Yb4Cu2Sn5 (space group Pmmn) | DFT (r2SCAN) | nearest neighbours (Cu–Sn): 2.65 Å | nearest neighbours (Yb–Cu): 3.08 Å | nearest neighbours (Yb–Sn): 3.18 Å
CaMg2Cl6·12H2O (space group R-3) | r²SCAN+rVV10 | quadrupole coupling size (Mg): 0.492 MHz | highest NQR line (Mg): 0.148 MHz | field gradient Vzz (Cl): -1.51 ×10²¹ V/m² | field gradient's asymmetry (Cl): 0.30 | quadrupole coupling size (Cl): 2.97 MHz | highest NQR line (Cl): 1.51 MHz